DFT results

* ReMoSe4 in Pmma, at 2 gigapascals: optB86b-vdW density of states N(E) averaged over approximately EF ± 0.4 eV 0.410 states/eV per atom
* NiCu8Sb3 in I-4m2, +1% uniaxial deformation along [001], cell otherwise fixed: PBEsol density of states N(E) averaged over approximately EF ± 0.4 eV 0.376 states/eV per atom, elastic strain energy 0.598 meV atom⁻¹, σ_uniaxial (tensile > 0) 1.768 GPa
* Mn2PCl in Cm, +1.2% biaxial strain in the (001) plane: PBE density of states N(E) averaged over approximately EF ± 0.4 eV 0.642 states/eV per atom, largest on-site spin moment 3.491 Bohr magnetons
* W4Mo2Ir3Ag3 in Pm, biaxial ε∥ = -2%, (001) plane: PBEsol density of states N(E) averaged over approximately EF ± 0.4 eV 0.619 states/eV per atom, elastic strain energy 20.58 meV atom⁻¹, mean in-plane stress σ∥ (positive = tensile) -10.73 GPa
* ZrNbTi2O8 in C222: PBEsol (remark: doubtful) density of states N(E) averaged over approximately EF ± 0.4 eV 0.359 states/eV per atom, DOS spin polarization near EF 21.48 %
* Sc2NbVGa4Sb4 in C222: WC density of states N(E) averaged over approximately EF ± 0.4 eV 0.521 states/eV per atom
* HfTi2C3 in C2/m: PBEsol density of states N(E) averaged over approximately EF ± 0.4 eV 0.165 states/eV per atom
* HfTa5C6 in P-3m1, ε_[0001] = -1.2%, uniaxial: PBEsol density of states N(E) averaged over approximately EF ± 0.4 eV 0.291 states/eV per atom, elastic strain energy 2.580 meV atom⁻¹, σ_uniaxial (tensile > 0) -5.949 GPa
* Ta5WC6 in C2/m: LDA density of states N(E) averaged over approximately EF ± 0.4 eV 0.345 states/eV per atom
* WMoSe2Te2 in P21/m: LDA density of states N(E) averaged over approximately EF ± 0.4 eV 0.320 states/eV per atom
* Hf2TiNb3N6 in P3m1, +3% uniaxial deformation along [11-20], cell otherwise fixed: LDA density of states N(E) averaged over approximately EF ± 0.4 eV 0.415 states/eV per atom, elastic strain energy 14.14 meV atom⁻¹, σ_uniaxial (tensile > 0) 14.30 GPa
* ZnMn2Te4 in Fd-3m: PBEsol density of states N(E) averaged over approximately EF ± 0.4 eV 0.492 states/eV per atom, DOS spin polarization near EF 38.00 %, largest on-site spin moment 3.673 Bohr magnetons
* Pt4GeSi3 in Pmc2_1, ε_[010] = +2%, uniaxial: r2SCAN (remark: doubtful: the average over energy may be far from the value at the Fermi level itself, and can even change the other way) density of states N(E) averaged over approximately EF ± 0.4 eV 0.245 states/eV per atom
* Ti3V3C2N4 in C2/m: PBE density of states N(E) averaged over approximately EF ± 0.4 eV 0.518 states/eV per atom
* Hf3ZrTi2N6 in P-1: PBEsol (remark: doubtful: it relaxed to a cell whose proportions differ from the given one's by over 8%) density of states N(E) averaged over approximately EF ± 0.4 eV 0.359 states/eV per atom, polycrystalline shear modulus in the Voigt-Reuss-Hill approximation 171.7 GPa, VRH Young's modulus 426.5 GPa, ν_VRH 0.242, aggregate compressional wave velocity VP 6.997 km s⁻¹, vt (polycrystal) 4.082 km s⁻¹
* WSTe in P3m1: rVV10 density of states N(E) averaged over approximately EF ± 0.4 eV 0.436 states/eV per atom
* Bi2Se in P-3m1: r2SCAN+D4 density of states N(E) averaged over approximately EF ± 0.4 eV 0.446 states/eV per atom
* Hf2S2SeTe in Pm, -1.5% uniaxial deformation along [010], cell otherwise fixed: PBE+D3(BJ) (remark: doubtful: the average over energy may be far from the value at the Fermi level itself, and can even change the other way) density of states N(E) averaged over approximately EF ± 0.4 eV 0.338 states/eV per atom
* RbAu4Al6 in P-6m2, on the lattice of RbAu4In6: vdW-DF density of states N(E) averaged over approximately EF ± 0.4 eV 0.349 states/eV per atom
* MnAl in Pm-3m, keeping the MnZn lattice: r2SCAN (remark: doubtful) density of states N(E) averaged over approximately EF ± 0.4 eV 0.971 states/eV per atom
* Ba2Ti2Fe2As4O in I4/mmm, +2.25% shear deformation between [001] and [110]: PBEsol density of states N(E) averaged over approximately EF ± 0.4 eV 0.659 states/eV per atom, elastic strain energy 1.363 meV atom⁻¹, stress in shear 1.015 GPa
* stannite Cu2CoSiS4, at 5 gigapascals: LDA density of states N(E) averaged over approximately EF ± 0.4 eV 0.463 states/eV per atom, largest on-site spin moment 1.737 Bohr magnetons
* Mo3ReS4Se4 in Pm, -1.2% biaxial strain in the (001) plane: r2SCAN+D3(BJ) density of states N(E) averaged over approximately EF ± 0.4 eV 0.220 states/eV per atom, elastic strain energy 3.672 meV atom⁻¹, mean in-plane stress σ∥ (positive = tensile) -2.585 GPa
* Cu2AsBr in P3m1: rSCAN density of states N(E) averaged over approximately EF ± 0.4 eV 0.394 states/eV per atom
* Ti4S7Te in Pm, biaxial ε∥ = -2%, (001) plane: PBE+D3(BJ) density of states N(E) averaged over approximately EF ± 0.4 eV 0.430 states/eV per atom, elastic strain energy 8.645 meV atom⁻¹, mean in-plane stress σ∥ (positive = tensile) -3.469 GPa
* Au2CuSn3 in R-3c, at 3 gigapascals: PBEsol (remark: doubtful: the average over energy may be far from the value at the Fermi level itself, and can even change the other way) density of states N(E) averaged over approximately EF ± 0.4 eV 0.338 states/eV per atom
* CrS2 in Pa-3: r2SCAN density of states N(E) averaged over approximately EF ± 0.4 eV 0.141 states/eV per atom, DOS spin polarization near EF -27.99 %, largest on-site spin moment 2.674 Bohr magnetons
* GeSi2C2Sn in P3m1, +0.75% biaxial strain in the (0001) plane: optB88-vdW density of states N(E) averaged over approximately EF ± 0.4 eV 0.096 states/eV per atom
* PtNi3Ge2Si2 in Pm, ε_[010] = +0.5%, uniaxial: PBE density of states N(E) averaged over approximately EF ± 0.4 eV 0.303 states/eV per atom
* Ta3AlC2 MAX phase: r2SCAN+rVV10 density of states N(E) averaged over approximately EF ± 0.4 eV 0.171 states/eV per atom
* NbTiO4 in Pmn2_1: PBE (remark: doubtful) density of states N(E) averaged over approximately EF ± 0.4 eV 0.452 states/eV per atom
* Re2MoO9 in P4/mmm, biaxial ε∥ = +1.5%, (110) plane: LDA density of states N(E) averaged over approximately EF ± 0.4 eV 0.171 states/eV per atom, elastic strain energy 7.724 meV atom⁻¹, mean in-plane stress σ∥ (positive = tensile) 6.415 GPa